Computed values

Compound & Space group & System & Theory & Remark & Result \\
\hline
Ta₂AlGe & Immm & - & r2SCAN & - & DOS near E_F (about ±0.2 eV) 0.428 states/eV per atom; Fermi-surface average of v_F 5.841 10⁵ m/s \\
Hf2Ag & I4/mmm & at 3 GPa & SCAN & - & DOS near E_F (about ±0.2 eV) 0.363 states/eV per atom; Fermi-surface average of v_F 5.123 10⁵ m/s \\
TaNbSe₃ & P2₁/m & at 2 GPa & LDA & - & DOS near E_F (about ±0.2 eV) 0.434 states/eV per atom \\
alpha-WSi₂ & - & - & PBEsol & - & DOS near E_F (about ±0.2 eV) 0.084 states/eV per atom \\
MnFeNi & P3m1 & -1.5% uniaxial strain along [0001] & PBE & - & DOS near E_F (about ±0.2 eV) 1.256 states/eV per atom; Fermi-surface average of v_F 2.832 10⁵ m/s; E_strained − E_unstrained 4.232 meV atom⁻¹; applied uniaxial stress (σ > 0 for tension) -8.271 GPa \\
ordered TiS₀.₂₅Se₁.₇₅ & - & two-dimensional crystal & r2SCAN & doubtful & DOS near E_F (about ±0.2 eV) 0.152 states/eV per atom \\
ordered SnS₁.₂₅Te₀.₅Se₀.₂₅ & - & two-dimensional crystal, +0.5% biaxial strain in its plane & PBE & - & DOS near E_F (about ±0.2 eV) 0.152 states/eV per atom; E_strained − E_unstrained 0.259 meV atom⁻¹; average in-plane stress σ_2D (+ tensile, − compressive) 0.350 N/m \\
TaSiC₂ & P3m1 & - & PBE & - & DOS near E_F (about ±0.2 eV) 0.494 states/eV per atom; Fermi-surface average of v_F 3.253 10⁵ m/s \\
BaAl₄ & I4/mmm & +1.5% uniaxial strain along [001], other dimensions held & LAK & - & DOS near E_F (about ±0.2 eV) 0.228 states/eV per atom \\
TlSe & P6₃/mmc & - & PBE+D3 & - & DOS near E_F (about ±0.2 eV) 0.525 states/eV per atom; Fermi-surface average of v_F 5.507 10⁵ m/s \\
Zn₃Ga & Immm & +1% biaxial strain in the (001) plane & PBE & - & DOS near E_F (about ±0.2 eV) 0.296 states/eV per atom; Fermi-surface average of v_F 12.90 10⁵ m/s; average in-plane normal stress (+ tensile, − compressive) 1.058 GPa \\
Fe₅Co₂Pt₂Ni & P4/mmm & -1% uniaxial strain along [110] & PBEsol & - & DOS near E_F (about ±0.2 eV) 0.806 states/eV per atom; spin polarization P close to the Fermi level -53.75 %; maximum atom-resolved spin moment 2.735 Bohr magnetons; E_strained − E_unstrained 0.752 meV atom⁻¹; applied uniaxial stress (σ > 0 for tension) -1.870 GPa \\